DFT results

At the DFT (r2SCAN) level, a neutral vacancy on the O sublattice (V_O) (site 3 of 4) in ordered Sn0.75Ge0.25O2 [Pmmm] (vs. pure elements, 24 atoms/cell) shows a defect formation enthalpy ΔH_f of 4.61 eV.
According to PW91, a neutral Ca vacancy in CaSb2 [P21/m] (24-atom cell, Sb-rich) (remark: doubtful: it includes the strain energy of another functional's geometry) has a defect formation enthalpy ΔH_f of 0.63 eV.
At the MACE-MPA-0 (machine-learned potential) level, a neutral vacancy on the S sublattice (V_S) in Tl2As2SnS6 [P-3] (vs. pure elements, 33 atoms/cell) shows a defect formation enthalpy ΔH_f of 1.02 eV.
At the DFT (r2SCAN) level, a neutral Zr interstitial in HfZr3Au6In6 [Fmm2] (32-atom cell, from the pure elements) (remark: doubtful: it includes the strain energy of another functional's geometry) shows a defect formation enthalpy ΔH_f of 0.36 eV.
According to MACE-MPA-0 (machine-learned potential), a neutral Ca vacancy (site 2 of 2) in Ca3LaSi8 [P-4m2] (24-atom cell, from the pure elements) has a defect formation enthalpy ΔH_f of 2.62 eV.
At the DFT (PBEsol) level, a neutral Si antisite on the N site (Si_N) (next to 3 Si) in ordered Ge1.5Si1.5N4 [P-6] (vs. pure elements, 28 atoms/cell) shows a defect formation enthalpy ΔH_f of 7.32 eV.
According to DFT (PBEsol), a neutral Ti antisite on the Zr site (Ti_Zr) in ordered Zr0.5Ti0.5C [R-3m] (vs. pure elements, 28 atoms/cell) has a defect formation enthalpy ΔH_f of 0.17 eV.
At the PET-OMAD-S (machine-learned potential) level, a neutral vacancy on the Al sublattice (V_Al) (site 2 of 2) in D022 titanium trialuminide [I4/mmm] (36-atom simulation cell, Al-rich chemical potentials) shows a defect formation enthalpy ΔH_f of 2.43 eV.
At the DFT (PBEsol) level, a neutral Ga antisite on the Al site (Ga_Al) (site 2 of 3) in InGa2Al3As2P4 [P1] (vs. pure elements, 36 atoms/cell) shows a defect formation enthalpy ΔH_f of 0.31 eV.
At the PET-MAD-S 1.6 (machine-learned potential) level, a neutral Al vacancy (site 2 of 2) in Ga3AlAs4 [Pm] (32-atom cell, from the pure elements) shows a defect formation enthalpy ΔH_f of 3.93 eV.
According to PBEsol+D3(BJ), a neutral Se-on-S antisite (site 2 of 4) in Be2Zn3S4Se [R3m] (40-atom cell, from the pure elements) (remark: doubtful: it includes the strain energy of another functional's geometry) has a defect formation enthalpy ΔH_f of 0.68 eV.
According to DFT (PBEsol), a neutral Ti vacancy (next to 12 Ti) in HfTi2 [P-3m1] (24-atom cell, Ti-rich) has a defect formation enthalpy ΔH_f of 2.17 eV.